First-principles data

Within ωB97M-V//r2SCAN+rVV10, the ligand transfer F* + TiBr4 → Br* + TiFBr3, which hands Br to a top Ga atom (originally bonded to 3 F and 2 O) on fluorinated β-Ga2O3(010), with 11.6 F per nm² (1.37 nm² cell) (remark: r2SCAN+rVV10 missed its lab check on barriers; a higher saddle may lie on the way; the surface is metastable, as it has a lower form) is found to have a barrier height measured from the adsorbed state of 0.57 eV, an E$_{TS}$ relative to the separated reactants of -0.95 eV and a reverse activation energy from the adsorbed products of 0.41 eV.

Ag on Si's site next to interstitial H in diamond cubic Si (space group Fd-3m) (charge 0, spin 1, about C3v symmetry, nucleus: H with 1 Si at 1.49 Å and 1 Ag at 1.96 Å, part of the defect, 3.16 Å from the atom with the most spin) was studied in HSE06 hybrid DFT (remark: not fully relaxed), where its isotropic component of the ¹H hyperfine tensor equals 0.13 MHz, its electron–nuclear dipolar coupling A$_{dip}$ of ¹H (A∥ = A$_{iso}$ + 2A_dip) equals 0.58 MHz and its local spin population from Voronoi analysis equals 0.042 electrons.

Within RPBE, AlN (space group F-43m) (in tension along [111], other stresses relaxed) (remark: not checked against measurements) is found to have an ε$_{eng}$ at peak tensile stress of 13.8 %.

Ni(CH2CHCH2)2 adsorbed on Ni-terminated δ-Ni2Si(100) (axes b < a < c) precovered with 8.6 SiCl per nm² (1.05 nm² cell) was studied in r2SCAN+rVV10//rev-vdW-DF2 (remark: the same calculation in rev-vdW-DF2 missed its lab check on clean surfaces; the layer has a lower arrangement that the search missed), where its ΔE$_{ads}$ (negative for stable adsorption) equals -0.53 eV.